## BaYCuS3 in Cmcm, at 600 K
r2SCAN meta-GGA results
phonon frequency at 50% of cumulative κ_lat (grain size 100 nm): 66 cm-1
phonon frequency at 90% of cumulative κ_lat (grain size 100 nm): 155 cm-1

## Zn₂BaAs₂ in P3̄m1, trigonal, at 300 K
r2SCAN meta-GGA results
phonon frequency at 50% of cumulative κ_lat (grain size 100 nm): 56 cm-1
phonon frequency at 90% of cumulative κ_lat (grain size 100 nm): 110 cm-1

## vanadium(III) oxyfluoride in P2₁, monoclinic, at 300 K
r2SCAN+U results
phonon frequency at 50% of cumulative κ_lat (grain size 100 nm): 121 cm-1
phonon frequency at 90% of cumulative κ_lat (grain size 100 nm): 241 cm-1

## β-calcium chromite, at 600 K
r2SCAN+U results
phonon frequency at 50% of cumulative κ_lat (grain size 100 nm): 144 cm-1
phonon frequency at 90% of cumulative κ_lat (grain size 100 nm): 291 cm-1

## MnCo₂Se₄ in Fd3̄m, cubic, at 300 K
r2SCAN meta-GGA results
phonon frequency at 50% of cumulative κ_lat (grain size 100 nm): 65 cm-1
phonon frequency at 90% of cumulative κ_lat (grain size 100 nm): 153 cm-1

## CrIn₃O₆ in R3̄, rhombohedral, at 600 K
r2SCAN+U results
phonon frequency at 50% of cumulative κ_lat (grain size 100 nm): 71 cm-1
phonon frequency at 90% of cumulative κ_lat (grain size 100 nm): 160 cm-1

## VB₄O₇ in Cmcm, orthorhombic, at 300 K
r2SCAN+U results
phonon frequency at 50% of cumulative κ_lat (grain size 100 nm): 156 cm-1
phonon frequency at 90% of cumulative κ_lat (grain size 100 nm): 429 cm-1

## Zr₃O₃N₂ in Cmc2₁, orthorhombic, at 300 K
r2SCAN meta-GGA results
phonon frequency at 50% of cumulative κ_lat (grain size 100 nm): 95 cm-1
phonon frequency at 90% of cumulative κ_lat (grain size 100 nm): 270 cm-1

## CdPb₂I₆ in P3̄1m, trigonal, at 300 K
r2SCAN+rVV10 results
phonon frequency at 50% of cumulative κ_lat (grain size 100 nm): 22 cm-1
phonon frequency at 90% of cumulative κ_lat (grain size 100 nm): 53 cm-1

## In2GaAs3 in I-4m2, at 600 K
r2SCAN+rVV10 results
phonon frequency at 50% of cumulative κ_lat (grain size 100 nm): 52 cm-1
phonon frequency at 90% of cumulative κ_lat (grain size 100 nm): 126 cm-1

## Fe₃OF₅ in C2/m, monoclinic, at 300 K
r2SCAN+U results
phonon frequency at 50% of cumulative κ_lat (grain size 100 nm): 90 cm-1
phonon frequency at 90% of cumulative κ_lat (grain size 100 nm): 215 cm-1

## Ca₆N₂Se₃ in R3̄c, rhombohedral, at 600 K
r2SCAN meta-GGA results
phonon frequency at 50% of cumulative κ_lat (grain size 100 nm): 64 cm-1
phonon frequency at 90% of cumulative κ_lat (grain size 100 nm): 240 cm-1

## CrMn₂Se₆ in C2/m, monoclinic, at 600 K
r2SCAN+rVV10 results
phonon frequency at 50% of cumulative κ_lat (grain size 100 nm): 62 cm-1
phonon frequency at 90% of cumulative κ_lat (grain size 100 nm): 108 cm-1

## BeZn₃S₄ in I4̄2m, tetragonal, at 600 K
r2SCAN meta-GGA results
phonon frequency at 50% of cumulative κ_lat (grain size 100 nm): 70 cm-1
phonon frequency at 90% of cumulative κ_lat (grain size 100 nm): 121 cm-1

## 6R-PbI2 in R-3m, at 300 K
r2SCAN+rVV10 results
phonon frequency at 50% of cumulative κ_lat (grain size 100 nm): 25 cm-1
phonon frequency at 90% of cumulative κ_lat (grain size 100 nm): 89 cm-1

## PbHfO3 in Pbam, at 300 K
r2SCAN meta-GGA results
phonon frequency at 50% of cumulative κ_lat (grain size 100 nm): 117 cm-1
phonon frequency at 90% of cumulative κ_lat (grain size 100 nm): 330 cm-1

## Ag3GeP7 in P21/m, at 300 K
r2SCAN meta-GGA results
phonon frequency at 50% of cumulative κ_lat (grain size 100 nm): 43 cm-1
phonon frequency at 90% of cumulative κ_lat (grain size 100 nm): 131 cm-1

## wurtzite-stannite Cu2ZnGeS4 in Pmn21, at 600 K
r2SCAN meta-GGA results
phonon frequency at 50% of cumulative κ_lat (grain size 100 nm): 50 cm-1
phonon frequency at 90% of cumulative κ_lat (grain size 100 nm): 96 cm-1

## AlScLa₂O₆ in P2₁/c, monoclinic, at 300 K
r2SCAN meta-GGA results
phonon frequency at 50% of cumulative κ_lat (grain size 100 nm): 87 cm-1
phonon frequency at 90% of cumulative κ_lat (grain size 100 nm): 407 cm-1

## Th₂N₂Se in P3̄m1, trigonal, at 300 K
r2SCAN meta-GGA results
phonon frequency at 50% of cumulative κ_lat (grain size 100 nm): 86 cm-1
phonon frequency at 90% of cumulative κ_lat (grain size 100 nm): 151 cm-1

## Cu₂SiSe₃ in Cmc2₁, orthorhombic, at 600 K
r2SCAN meta-GGA results
phonon frequency at 50% of cumulative κ_lat (grain size 100 nm): 37 cm-1
phonon frequency at 90% of cumulative κ_lat (grain size 100 nm): 88 cm-1

## rhombohedral Cr2S3 in R-3, at 300 K
r2SCAN meta-GGA results
phonon frequency at 50% of cumulative κ_lat (grain size 100 nm): 96 cm-1
phonon frequency at 90% of cumulative κ_lat (grain size 100 nm): 187 cm-1

## BiYO₄ in P2₁/c, monoclinic, at 300 K
r2SCAN meta-GGA results
phonon frequency at 50% of cumulative κ_lat (grain size 100 nm): 63 cm-1
phonon frequency at 90% of cumulative κ_lat (grain size 100 nm): 242 cm-1

## Ga₂Zn₃Se₆ in R3, rhombohedral, at 300 K
r2SCAN meta-GGA results
phonon frequency at 50% of cumulative κ_lat (grain size 100 nm): 45 cm-1
phonon frequency at 90% of cumulative κ_lat (grain size 100 nm): 81 cm-1